| compound | system | functional | remark | adsorption energy before reaction (negative if bound) [eV] |
|---|---|---|---|---|
| amorphous SiO2 with 4.1 OH per nm² | reaction (O)2ZrCl2* + H2O → (O)2ZrCl(OH)* + HCl (co-reactant's ligand exchange; following O-H* + ZrCl4 → O-ZrCl3* + HCl and then O-H* + O-ZrCl3* → (O)2ZrCl2* + HCl; the grafted Zr is bonded to two O and one OH of the surface), 1.45 nm² cell | HSE06-D3(BJ)//r2SCAN+rVV10 | not checked against measurements; includes a rearrangement of the surface; one patch of a glass that a learned potential made | -1.04 |